Crystal, Symmetry, Case, Theory, Remark, ω_max(Γ) [cm⁻¹]
Sc2Te2Se, "Cc, no. 9", shear strain of +1.5% between the [010] and [001] directions, HSE06, without LO-TO splitting, 281
SnAg4Ni, "C2/m, no. 12", -, r2SCAN, without LO-TO splitting, 188